Computed values

formula  symmetry  system  theory  remark  defect formation energy [eV]
In6AlSb7  P1  neutral In vacancy (site 2 of 6), 28-atom cell, from the pure elements  HSE  doubtful: it includes the strain energy of another functional's geometry  3.16
Fe6SiGe2  P31m, trigonal  neutral iron-site vacancy (13-fold site), 27-atom cell, chemical potentials of the pure elements  HSE  doubtful: it includes the strain energy of another functional's geometry  0.54
Sc3ZrO  Cm, monoclinic  neutral oxygen-site vacancy (next to 6 Sc), 30-atom cell, chemical potentials of the pure elements  r²SCAN  -  6.30
TaNb2WP4  Pmm2, orthorhombic  neutral niobium on the tungsten site, 32-atom cell, chemical potentials of the pure elements  HSE  doubtful: it includes the strain energy of another functional's geometry  -1.55
manganese  Cmcm, orthorhombic  neutral vacancy (11-fold site), 24-atom cell, chemical potentials of the pure elements  MEAM (force field)  -  0.83
Sn3As2Se6  P-3  neutral As-on-Sn antisite (8-fold site), 33-atom cell, from the pure elements  SCAN  doubtful: it includes the strain energy of another functional's geometry  1.83
Mg3Si2  P4/mbm, tetragonal  neutral native magnesium interstitial, 40-atom host supercell, Si-rich regime  rev-vdW-DF2  doubtful: it includes the strain energy of another functional's geometry  2.03
HfZrBi  I4mm, tetragonal  neutral zirconium on the bismuth site, 27-atom cell, chemical potentials of the pure elements  r²SCAN+SOC  doubtful: it includes the strain energy of another functional's geometry  1.20
Sc6Sb2P  P-62m, hexagonal  neutral antimony-site vacancy, 27-atom cell, chemical potentials of the pure elements  r²SCAN+rVV10  -  4.09
La3RhPt2Sn3  P31m, trigonal  neutral native platinum interstitial, 27-atom cell, chemical potentials of the pure elements  r²SCAN+SOC  doubtful: it includes the strain energy of another functional's geometry  1.74
InGaSe3  Cc, monoclinic  neutral selenium-site vacancy (next to 1 Ga and 1 In), 30-atom cell, chemical potentials of the pure elements  r²SCAN+D4  -  1.48
CuTiO3  P-1  neutral Ti vacancy, 30-atom cell, from the pure elements  HSE  doubtful: it includes the strain energy of another functional's geometry  14.94